* FePtSi2 (space group P21/c): DFT-r2SCAN largest atomic moment 1.34 μB, magnetisation 0.00 T, size of the spin polarisation at Fermi level 0.00 %, lead of parallel spins over the best other order -77.2 meV per magnetic atom
* LaFeGa4Ge2 (space group P4/mmm, no. 123): DFT-r2SCAN largest atomic moment 1.95 μB, magnetisation 0.00 T, size of the spin polarisation at Fermi level 0.00 %, lead of parallel spins over the best other order -100 meV per magnetic atom
* Ba2Mn2OSe2F2 (space group I4/mmm, no. 139): DFT-r2SCAN largest atomic moment 4.02 μB, magnetisation 0.00 T, lead of parallel spins over the best other order -118 meV per magnetic atom
* BaMn3Se4 (space group Cmc21): DFT-r2SCAN largest atomic moment 4.30 μB, magnetisation 0.00 T, lead of parallel spins over the best other order -109 meV per magnetic atom
* Na2OsF7 (space group Fd-3m, no. 227): r2SCAN+rVV10 largest atomic moment 1.40 μB, magnetisation 0.00 T, lead of parallel spins over the best other order -7 meV per magnetic atom
* V4O7 (tetravanadium heptoxide) (space group P-1, no. 2): r2SCAN+U largest atomic moment 1.43 μB, magnetisation 0.63 T, lead of parallel spins over the best other order 7 meV per magnetic atom
* Co2Hf2NbN5 (space group R-3m, no. 166): DFT-r2SCAN largest atomic moment 1.93 μB, magnetisation 0.00 T, size of the spin polarisation at Fermi level 0.00 %, lead of parallel spins over the best other order -268 meV per magnetic atom
* ScRhTiO6 (space group P312, no. 149): r2SCAN+U largest atomic moment 0.76 μB, magnetisation 0.00 T, lead of parallel spins over the best other order -22 meV per magnetic atom